Simulation summary

Q: What does r²SCAN give for GeCu (P63/mmc)?
A: The ρ0 × λ (∥ c) is 8.818 10⁻¹⁶ Ω m².

Q: What does r²SCAN give for tetragonal Zn4Si (#121) (on the lattice of Au4Si)?
A: The ρ0 × λ (∥ c) is 7.818 10⁻¹⁶ Ω m².

Task: estimate the r²SCAN result for trigonal Al5Ru (#164).
Answer: ρ0 × λ (∥ c) 7.330 10⁻¹⁶ Ω m²

Q: What does r²SCAN give for tetragonal TiScMg (#129) (on the lattice of MgScZr)?
A: The ρ0 × λ (∥ c) is 33.76 10⁻¹⁶ Ω m².

Q: What does r²SCAN give for Sc2Ir3Ga (R-3m)?
A: The ρ0 × λ (∥ c) is 8.255 10⁻¹⁶ Ω m².

Q: What does r²SCAN give for tetragonal Al4PtSi (#123)?
A: The ρ0 × λ (∥ c) is 20.26 10⁻¹⁶ Ω m².

Q: What does r²SCAN give for rhombohedral SnCu3Ca2 (#166) (on the lattice of Ca2Pt3Sn)?
A: The ρ0 × λ (∥ c) is 11.76 10⁻¹⁶ Ω m².

Q: What does BEEF-vdW give for tetragonal CuIrMg4 (#97)?
A: The ρ0 × λ (∥ c) is 50.87 10⁻¹⁶ Ω m².

Task: estimate the GGA-PBEsol result for rhombohedral Sc3C2 (#166).
Answer: ρ0 × λ (∥ c) 1392 10⁻¹⁶ Ω m² and ΔE relative to P-3m1 8.28 meV per atom

Q: What does r²SCAN give for tetragonal Al2RhRu2Ta (#99) (remark: doubtful)?
A: The ρ0 × λ (∥ c) is 89.48 10⁻¹⁶ Ω m².

Task: estimate the GGA-PBEsol result for tetragonal Sc2LaSi3 (#123) (on the lattice of LaSc2Al3).
Answer: ρ0 × λ (∥ c) 18.55 10⁻¹⁶ Ω m²

Q: What does GGA-PBEsol give for trigonal Li2CaAs2 (#164) (on the lattice of CaCu2As2)?
A: The ρ0 × λ (∥ c) is 26.55 10⁻¹⁶ Ω m².